Computed values

At the r²SCAN+rVV10 level, an S atom (bonded to C and Si of the surface) of reacted atomic S (turned into CH3S (with CH3 from the slab, on Si)) on trimethylsilylated α-cristobalite SiO₂(101) (2.4 OSiMe3/nm², 2.4 OH/nm²) (adsorbed at a surface density of 0.61 × 10¹⁴ per cm²) (remark: one of several forms of this termination; other products may be lower) shows a bond length S-C (to the surface) of 1.83 Å, a bond length S-Si (to the surface) of 2.15 Å and a height above the adsorbate-free surface's top heavy atom of -0.8 Å.